HSE06 hybrid DFT gives the neutral niobium vacancy in ZnNbF6 in R-3, no. 148 (32-atom supercell) (remark: doubtful: the run may have ended in a false, metastable or unconverged electronic or spin state) an electronic DOS in a window of about ±0.4 eV centered on the Fermi energy of 0.567 states/eV per atom.
PET-MAD-S 1.6 (machine-learned potential) gives Ti2TaCu6 in P6/mmm, no. 191 an elastic tensor component C44 of 23.48 GPa, a νH of 0.347, a polycrystalline P-wave velocity of 4.676 km s⁻¹, a polycrystalline transverse sound velocity of 2.261 km s⁻¹ and a Debye temperature ΘD from the average sound velocity of 319.6 K.
WC gives a film with its surfaces parallel to the (110) planes of RuPdGa2 (thickness t ≈ 9 Å) an electronic DOS in a window of about ±0.2 eV centered on the Fermi energy of 0.489 states/eV per atom.
SevenNet-l3i5 (machine-learned potential) predicts that the (001) facet of NbIr in P2_1/m, no. 11 (slab thickness = 9.8 Å) (remark: doubtful) has a surface energy per unit area of 1.89 J/m2.
HSE06 hybrid DFT predicts that a (100) film of Ba2Cu2O3 (about 13 Å thick (on the ordered crystal's own axes), with Pb for the outermost Ba) has an electron affinity of 3.14 eV.
r2SCAN meta-GGA predicts that the neutral gallium self-interstitial in Zr2GaN in P6_3/mmc, no. 194 (32-atom supercell) has an electronic DOS in a window of about ±0.4 eV centered on the Fermi energy of 0.360 states/eV per atom.
r2SCAN meta-GGA gives the neutral zirconium vacancy (site 1 of 2) in Zr6Pb2O in P4/mnc, no. 128 (36-atom supercell) an electronic DOS in a window of about ±0.4 eV centered on the Fermi energy of 0.733 states/eV per atom.
DFT (PBEsol) predicts that HfZr2Tl6Ga3 in Fmmm, no. 69 has an electronic DOS in a window of about ±0.4 eV centered on the Fermi energy of 0.385 states/eV per atom, a Hill-averaged shear modulus GH of 42.82 GPa, an E_Hill of 110.0 GPa, a frequency of the highest optical mode at Γ in the computed cell of 173.4 cm-1, an excess enthalpy over a mechanical mixture of I4/mmm ZrTl2Ga and I4/mmm HfTl2Ga of -0.523 meV per atom and a νH of 0.284.
r2SCAN meta-GGA gives the neutral thorium vacancy (4-fold site) in Th3N4 in R-3m, no. 166 (in the nitrogen-rich limit, using a cell of 28 atoms) a formation energy E_f of 7.53 eV.
DFT (PBEsol) gives ZnCdSn2O6 in R3, no. 146 (remark: doubtful) a mean clamped-ion dielectric constant of 5.154 and a directionally averaged long-wavelength refractive index of 2.270.
DFT (PBEsol) predicts that a film with its surfaces parallel to the (110) planes of Fe3PtNi2 (~7 Å thick, indexed on the ordered crystal's axes, outermost Fe replaced by W) has a mean NN distance of 2.441 Å, a thickness t measured between outermost atomic centres of 5.800 Å and a nearest-neighbour separation between a substitutional atom and the host film of 2.477 Å.
r2SCAN meta-GGA predicts that the (11-20) facet of Ta2CN in P3m1, no. 156 (slab thickness = 6.5 Å) has an electronic DOS in a window of about ±0.2 eV centered on the Fermi energy of 0.313 states/eV per atom.
r2SCAN meta-GGA predicts that Cu4In2SnSb in Pm, no. 6 (remark: doubtful: the reference from which the result counts may be unsound) has an excess enthalpy over a mechanical mixture of Pmc21 Cu2InSn and Pmc21 Cu2InSb of 7.361 meV per atom.
DFT-LDA gives vanadium incorporated on the molybdenum sublattice in MoCu in P4/mmm, no. 123 (1/16 substitution) an electronic DOS in a window of about ±0.4 eV centered on the Fermi energy of 0.689 states/eV per atom.
MACE-MPA-0 (machine-learned potential) gives MnFe2C in P2_1/c, no. 14 a volume per atom of 9.0 Å3/atom.
HSE06 hybrid DFT gives the (101) facet of LaNi4Ge2 in I4/mcm, no. 140 (slab thickness = 10.5 Å) an electron work function of 3.47 eV.